First-principles data

Compound & Symmetry & Theory & Result \\
\hline
KMnSe2 & P-1 & r2SCAN+rVV10 shifted to the HSE06 gap & n (λ = 589 nm, E at 39° to b) 2.00; principal index of refraction at λ = 589 nm with vibration direction 50° from c 2.73; n(589 nm) at 17° from the a axis 2.90 \\
triclinic C13H11BrN2O & P-1 & r2SCAN+rVV10 shifted to the HSE06 gap & n(589 nm) at 28° from the a axis 1.70; n (λ = 589 nm, E at 26° to b) 1.89; principal index of refraction at λ = 589 nm with vibration direction 26° from c 2.13 \\
monoclinic PdCrBr6 & C2/m & r2SCAN+U+rVV10 shifted to the HSE06 gap & n(589 nm) at 57° from the a axis 1.87; principal index of refraction at λ = 589 nm with vibration direction 31° from c 2.06; nb(589 nm) 2.46 \\
monoclinic LaCoF7 & P21/c & r2SCAN+U shifted to the HSE06 gap & nb(589 nm) 1.70; principal index of refraction at λ = 589 nm with vibration direction 14° from c 1.71; n(589 nm) at 15° from the a axis 1.74 \\
tetragonal SmAsO4 & I41/a & r2SCAN shifted to the HSE06 gap & index of refraction at 589 nm for light polarized perpendicular to the c-axis 1.90; nc(589 nm) 1.88 \\
triclinic C26H22CuN4O10 & P-1 & r2SCAN+rVV10 shifted to the HSE06 gap & n (λ = 589 nm, E at 28° to b) 1.62; principal index of refraction at λ = 589 nm with vibration direction 37° from c 1.76; n(589 nm) at 42° from the a axis 1.90 \\
rhombohedral Y2SnI2 & R-3m & r2SCAN+rVV10 shifted to the HSE06 gap & index of refraction at 589 nm for light polarized perpendicular to the c-axis 1.53; nc(589 nm) 3.38 \\
orthorhombic KCuUTe3 & Cmcm & r2SCAN+rVV10 shifted to the HSE06 gap & refractive index along the a axis at 589 nm 3.32; nb(589 nm) 2.76; nc(589 nm) 4.30 \\
triclinic KCu2TiCl8 & P-1 & r2SCAN+U+rVV10 shifted to the HSE06 gap & principal index of refraction at λ = 589 nm with vibration direction 35° from c 1.75; principal index of refraction at λ = 589 nm with vibration direction 56° from c 1.93; n(589 nm) at 20° from the a axis 2.23 \\
orthorhombic Na2SrZnAs2 & Pmc21 & r2SCAN shifted to the HSE06 gap & refractive index along the a axis at 589 nm 3.73; nb(589 nm) 3.41; nc(589 nm) 3.43 \\
monoclinic Bi3ScTi3O12 & Pc & r2SCAN shifted to the HSE06 gap & principal index of refraction at λ = 589 nm with vibration direction 27° from c 2.37; n(589 nm) at 19° from the a axis 2.41; nb(589 nm) 2.43 \\
orthorhombic Sm2US5 & Pnma & r2SCAN shifted to the HSE06 gap & refractive index along the a axis at 589 nm 2.89; nb(589 nm) 2.99; nc(589 nm) 2.94 \\
monoclinic Ba4B8TeO19 & Cc & r2SCAN shifted to the HSE06 gap & refractive index (589 nm, nearly ⊥ ab plane) 1.74; nb(589 nm) 1.77; n(589 nm) at 4° from the a axis 1.78 \\
C12H14N4 & P-1 & r2SCAN+rVV10 shifted to the HSE06 gap & n(589 nm) at 42° from the a axis 1.60; n (λ = 589 nm, E at 37° to b) 1.97; n(589 nm) at 49° from the a axis 2.15 \\
Cs4UCl7 & C2/m & r2SCAN+U shifted to the HSE06 gap & n(589 nm) at 51° from the a axis 1.66; principal index of refraction at λ = 589 nm with vibration direction 17° from c 1.67; nb(589 nm) 1.68 \\
orthorhombic Na2HoWO4(PO4) & Ibca & r2SCAN shifted to the HSE06 gap & refractive index along the a axis at 589 nm 1.71; nb(589 nm) 1.75; nc(589 nm) 1.72 \\